With MEAM (force field), we obtain for orthorhombic CuPt3 (Pmmm, orthorhombic) (pressure: 2.5 GPa) a lowest q = 0 optical phonon frequency ν_opt (minus sign if imaginary) of 89.76 cm^-1. With PBE0@PBE, we obtain for hexagonal WO3 (P6/mmm) (at 20 GPa) a calculated direct band gap of 3.745 eV. Experimentally, WO3 (P21/c) at ambient pressure has a smallest direct gap of 3.5 eV (direct optical gap, photoelectrochemical). With PBE+U, we obtain for monoclinic O15Sr6V4Y2 (C2, monoclinic) a net magnetization of 0.00 Bohr magnetons per atom. Calculations on NiCrO3 (R3) with PET-OMat-S (machine-learned potential) (remark: doubtful; without LO-TO splitting) yield a highest-frequency Γ mode without LO–TO splitting of 571 cm^-1. Calculations on cubic HgPt3 (Pm-3m, cubic) ((111) in-plane biaxial strain of +1.6%) with PET-OMAD-S (machine-learned potential) yield a lowest q = 0 optical phonon frequency ν_opt (minus sign if imaginary) of 95.11 cm^-1. Calculations on cubic AlCr4CuS8 (F-43m, cubic) ((001) in-plane biaxial strain of +1.5%) with CHGNet 0.3.0 (machine-learned potential) yield a lowest q = 0 optical phonon frequency ν_opt (minus sign if imaginary) of 84.58 cm^-1. With PET-OMat-S (machine-learned potential), we obtain for monoclinic NiPt3Si4 (Pm, monoclinic) ((010)-plane biaxial strain: +2%, cell clamped out of plane) a strain-induced change in total energy of 12.76 meV per atom and a mean biaxial stress (tension positive) of 6.637 GPa. With PBE, we obtain for rutile HfO2 (P4_2/mnm, tetragonal) ((001) in-plane biaxial strain of -1%) a unit-cell parameter a of 4.811 Å, a lattice parameter c of 3.245 Å, a crystallographic density Dx of 9.307 g cm⁻³, a mean NN distance of 2.079 Å, a shortest center-to-vertex distance in the O coordination polyhedron of 2.079 Å and a first-shell O bond distance (max.) of 2.093 Å. In the lab, unstrained HfO2 (phase not stated) shows a density of 10.1 g/cm³. Calculations on tetragonal MnO6SnSr2 (I4/m, tetragonal) with PBE yield an effective mass of electrons of 0.84 mₑ. Calculations on CsCl-type PbSe with GFN1-xTB (tight binding) yield a bulk elastic modulus of 123 GPa. As measured, PbSe (Fm-3m) has a bulk modulus of 50 GPa. With MACE-MPA-0 (machine-learned potential), we obtain for hexagonal ordered WSe0.5Te1.5 (P-6m2, hexagonal) (P3m1 ordering, 0% unlike pairs) (remark: doubtful: it includes the strain energy of another functional's geometry) a ΔEf of -0.20 eV atom⁻¹. Calculations on a two-dimensional (2D) nanosheet of S3Sb2 with r2SCAN yield a calculated direct band gap of 1.727 eV.